r2SCAN shifted to the HSE06 gap run on NpAmO5 in C2/c finished: long-wavelength refractive index = 2.37, electronic part of the relative permittivity (εel) = 5.64, refractive index at 589 nm = 2.65, long-wavelength Δn = 0.260, optical birefringence at 589 nm = 0.249, E_onset (direct absorption, α = 1/μm) = 2.09 eV
r2SCAN+rVV10 shifted to the HSE06 gap run on RbAgSn2Br6 in R3 finished: long-wavelength refractive index = 2.16, electronic part of the relative permittivity (εel) = 4.68, refractive index at 589 nm = 2.35, long-wavelength Δn = 0.005, optical birefringence at 589 nm = 0.011, E_onset (direct absorption, α = 1/μm) = 2.67 eV
r2SCAN shifted to the HSE06 gap run on Sr6N3Br2Cl in P-3m1 finished: long-wavelength refractive index = 2.08, electronic part of the relative permittivity (εel) = 4.34, refractive index at 589 nm = 2.19, long-wavelength Δn = 0.018, optical birefringence at 589 nm = 0.018, constringence = 11
r2SCAN+rVV10 shifted to the HSE06 gap run on C14H8Cu2N14 in P21/c finished: long-wavelength refractive index = 1.72, electronic part of the relative permittivity (εel) = 2.96, refractive index at 589 nm = 1.76, long-wavelength Δn = 0.167, optical birefringence at 589 nm = 0.186, constringence = 25
r2SCAN+U shifted to the HSE06 gap run on Rb2CrO3 in C2/c finished: long-wavelength refractive index = 1.83, electronic part of the relative permittivity (εel) = 3.35, refractive index at 589 nm = 1.87, long-wavelength Δn = 0.133, optical birefringence at 589 nm = 0.150, constringence = 29
r2SCAN+rVV10 shifted to the HSE06 gap run on C10H20ClNO3 in Cc finished: long-wavelength refractive index = 1.61, electronic part of the relative permittivity (εel) = 2.58, refractive index at 589 nm = 1.62, long-wavelength Δn = 0.031, optical birefringence at 589 nm = 0.032, constringence = 67
r2SCAN+rVV10 shifted to the HSE06 gap run on RuMo2Te4 in P1 finished: long-wavelength refractive index = 4.65, electronic part of the relative permittivity (εel) = 21.6, refractive index at 589 nm = 4.13, long-wavelength Δn = 0.411, optical birefringence at 589 nm = 0.394, E_onset (direct absorption, α = 1/μm) = 0.70 eV
r2SCAN+rVV10 shifted to the HSE06 gap run on RaSrBiI in R3m finished: long-wavelength refractive index = 2.60, electronic part of the relative permittivity (εel) = 6.78, refractive index at 589 nm = 3.00, long-wavelength Δn = 0.048, optical birefringence at 589 nm = 0.042, E_onset (direct absorption, α = 1/μm) = 1.53 eV